Simulation summary

According to derived from AMSET without the carriers' screening of phonons (r²SCAN's bands fitted to HSE06's, with spin-orbit coupling), and from the phonons' Boltzmann equation (r²SCAN+rVV10), barium tritelluride (BaTe3) (P-421m, no. 113) has a peak p-type ZT at 600 K with the lattice thermal conductivity scaled from 300 K of 1.168.
At the derived from AMSET without the carriers' screening of phonons (r²SCAN's bands fitted to HSE06's, with spin-orbit coupling), and from the phonons' Boltzmann equation (r²SCAN+rVV10) level, InGaAsP (R3m, no. 160) shows a peak p-type ZT at 600 K with the lattice thermal conductivity scaled from 300 K of 0.107.
According to derived from AMSET without the carriers' screening of phonons (r²SCAN's bands fitted to HSE06's, with spin-orbit coupling), and from the phonons' Boltzmann equation (r²SCAN+rVV10), Sr4Se3S (R-3m, no. 166) has a peak p-type ZT at 600 K with the lattice thermal conductivity scaled from 300 K of 0.034.
At the derived from AMSET without the carriers' screening of phonons (r²SCAN's bands fitted to HSE06's, with spin-orbit coupling), and from the phonons' Boltzmann equation (r²SCAN+rVV10) level, Cd5TeSe4 (P3m1) shows a peak p-type ZT at 600 K with the lattice thermal conductivity scaled from 300 K of 0.084.
According to derived from AMSET without the carriers' screening of phonons (r²SCAN's bands fitted to HSE06's, with spin-orbit coupling), and from the phonons' Boltzmann equation (r²SCAN), Na3BP2 (P21/c) has a peak p-type ZT at 600 K with the lattice thermal conductivity scaled from 300 K of 0.158.
According to derived from AMSET without the carriers' screening of phonons (r²SCAN's bands fitted to HSE06's, with spin-orbit coupling), and from the phonons' Boltzmann equation (r²SCAN), Cu2MgSiSe4 (I-42m) has a peak p-type ZT at 600 K with the lattice thermal conductivity scaled from 300 K of 0.341.
According to derived from AMSET without the carriers' screening of phonons (r²SCAN's bands fitted to HSE06's, with spin-orbit coupling), and from the phonons' Boltzmann equation (r²SCAN+rVV10), AgMg2GaS4 (I-42m, no. 121) has a peak p-type ZT at 600 K with the lattice thermal conductivity scaled from 300 K of 0.198.
At the derived from AMSET without the carriers' screening of phonons (r²SCAN's bands fitted to HSE06's, with spin-orbit coupling), and from the phonons' Boltzmann equation (r²SCAN+rVV10) level, ZnAlSbTe (Pmn21) (temperature: 300) shows a peak p-type ZT at 600 K with the lattice thermal conductivity scaled from 300 K of 0.131.
At the derived from AMSET without the carriers' screening of phonons (r²SCAN's bands fitted to HSE06's, with spin-orbit coupling), and from the phonons' Boltzmann equation (r²SCAN) level, orthorhombic beryllium silicon nitride shows a peak p-type ZT at 600 K with the lattice thermal conductivity scaled from 300 K of 0.0087.
At the derived from AMSET without the carriers' screening of phonons (r²SCAN's bands fitted to HSE06's, with spin-orbit coupling), and from the phonons' Boltzmann equation (r²SCAN) level, ZnGa2GeN4 (I-42m) shows a peak p-type ZT at 600 K with the lattice thermal conductivity scaled from 300 K of 0.0247.
At the derived from AMSET without the carriers' screening of phonons (r²SCAN's bands fitted to HSE06's, with spin-orbit coupling), and from the phonons' Boltzmann equation (r²SCAN) level, Mg2ZnBN3 (P63/mmc, no. 194) shows a peak p-type ZT at 600 K with the lattice thermal conductivity scaled from 300 K of 0.028.